Calculated properties

We ran r2SCAN molecular dynamics on the recoil ejection of Au from the surface of bare Au(111) (kick along the outward normal to the Au atom, which has 9 Au-Au bonds to the surface and is outermost, 0.87 nm² cell at 0 K, one trajectory after a recoil of 4.587 eV) and found that its restoring force on the gold atom at t = 24.65 fs is 0.78 eV/Å, its restoring force on the gold atom at t = 51.46 fs is 1.28 eV/Å, its restoring force on the gold atom at t = 75.64 fs is 1.58 eV/Å, its restoring force on the gold atom at t = 108.41 fs is 1.65 eV/Å, its restoring force on the gold atom at t = 144.41 fs is 1.41 eV/Å and its restoring force on the gold atom at t = 192.41 fs is 1.05 eV/Å.